Mg3O7Zn4 in C2/m, no. 12, neutral Zn monovacancy (site 1 of 2), 42-atom supercell by GGA-PBEsol (remark: doubtful: the moment doesn't fit the electron count, so bands are partly filled on this k-mesh) → net spin magnetic moment per cell 1.619 μB, maximum local spin moment 0.130 μB
Na2Se4TaV in P-6m2, no. 187, Te atom occupying a Se lattice site (3-fold site), on 1 of 16 sublattice sites by mTASK → net spin magnetic moment per cell 8.092 μB, maximum local spin moment 2.448 μB
Fe2O7P2 in C2/m, no. 12, Si atom occupying a P lattice site, on 1 of 6 sublattice sites by r2SCAN meta-GGA → net spin magnetic moment per cell 25 μB, maximum local spin moment 3.733 μB
Sr2CoNbO6 in Fm-3m, neutral Sr vacancy, 40-atom cell by GGA-PBEsol → net spin magnetic moment per cell 2.001 μB, maximum local spin moment 0.374 μB
O4VW in P-42_1m, no. 113, Nb atom occupying a W lattice site, 25% Nb substitution by PBEsol+U (remark: doubtful: the cells may be in different spin or electronic states, so their differences needn't come from the stated change) → net spin magnetic moment per cell 10.71 μB
Mg2O4Si in Fd-3m, no. 227, Co atom occupying a Mg lattice site, on 1 of 16 sublattice sites by r2SCAN+rVV10 → net spin magnetic moment per cell 3 μB, maximum local spin moment 2.603 μB
spinel Ga2O4Zn, Rh atom occupying a Zn lattice site, 12.5% Rh substitution by DFT-LDA → net spin magnetic moment per cell 3 μB, maximum local spin moment 2.117 μB
Cs2AgNbSe4 in Fddd, Ti substituting for Nb, 1 in 4 by HSE06 hybrid DFT (remark: doubtful) → net spin magnetic moment per cell 1 μB
CdCl3Fr in P6_3/mmc, no. 194, Se atom occupying a Cl lattice site, on 1 of 18 sublattice sites by r2SCAN meta-GGA → net spin magnetic moment per cell 0.999 μB, maximum local spin moment 0.532 μB
CrMo2S2Se4 in P3m1, no. 156, As atom occupying a Se lattice site (site 2 of 4), on 1 of 16 sublattice sites by rVV10 (remark: doubtful) → net spin magnetic moment per cell 0.116 μB, maximum local spin moment 1.564 μB
K2IrF6 in P-3m1, neutral H interstitial, 27-atom cell by DFT-LDA → net spin magnetic moment per cell 2 μB, maximum local spin moment 0.552 μB
O9Te4 in R-3, no. 148, Br atom occupying a Te lattice site (6-fold site), on 1 of 8 sublattice sites by HLE17 → net spin magnetic moment per cell 1 μB, maximum local spin moment 0.192 μB
CaO4W in C2/c, no. 15, Zr atom occupying a Ca lattice site, on 1 of 4 sublattice sites by optB88-vdW (remark: doubtful: the moment doesn't fit the electron count, so bands are partly filled on this k-mesh) → net spin magnetic moment per cell 1.218 μB, maximum local spin moment 0.713 μB
MnCoNi6 in C2/m, neutral Co vacancy, 32-atom cell by HSE06 hybrid DFT (remark: doubtful: the cells may be in different spin or electronic states, so their differences needn't come from the stated change) → net spin magnetic moment per cell 40.73 μB
Ba2IrNbO6 in Fm-3m, no. 225, K atom occupying a Ba lattice site, on 1 of 8 sublattice sites by DFT-LDA (remark: doubtful) → net spin magnetic moment per cell 0.088 μB, maximum local spin moment 0.013 μB
θ-MnN, Cd atom occupying a Mn lattice site, on 1 of 16 sublattice sites by HSEsol → net spin magnetic moment per cell 5.276 μB, maximum local spin moment 3.743 μB
chalcopyrite AgAlTe2, Pt atom occupying an Ag lattice site, on 1 of 8 sublattice sites by DFT-LDA (remark: doubtful: the moment doesn't fit the electron count, so bands are partly filled on this k-mesh) → net spin magnetic moment per cell 0.682 μB, maximum local spin moment 0.231 μB
Ni2SiO4 in Fd-3m, Ca substituting for Ni, 1 in 16 by GGA-PBEsol → net spin magnetic moment per cell 30 μB, maximum local spin moment 1.578 μB
As3GaIn3Sb in P1, no. 1, neutral As self-interstitial, 32-atom supercell by r2SCAN meta-GGA → net spin magnetic moment per cell 1.007 μB, maximum local spin moment 0.214 μB
CaV2O5 in P21/m, H substituting for O (next to 3 V), 1 in 20 by GGA-PBEsol (remark: doubtful: the cell isn't fully relaxed) → net spin magnetic moment per cell 0.999 μB, maximum local spin moment 0.890 μB
tetragonal InTe in I4/mcm, no. 140, Sn atom occupying an In lattice site (4-fold site), on 1 of 16 sublattice sites by DFT-LDA (remark: doubtful: the moment doesn't fit the electron count, so bands are partly filled on this k-mesh) → net spin magnetic moment per cell 0.751 μB, maximum local spin moment 0.121 μB
B4Mg11MnN12 in Cm, no. 8, short dopant–dopant distance by GGA-PBEsol → net spin magnetic moment per cell 8 μB, maximum local spin moment 3.490 μB
BaCr2O8Zn in R-3, no. 148, neutral O monovacancy (2-fold site), 36-atom supercell by GGA-PBEsol → net spin magnetic moment per cell 2 μB, maximum local spin moment 0.847 μB
AlGaSeTe in P3m1, no. 156, neutral Se-on-Ga antisite defect (next to 1 Al and 3 Te), 48-atom supercell by r2SCAN+D3(BJ) → net spin magnetic moment per cell 1 μB, maximum local spin moment 0.310 μB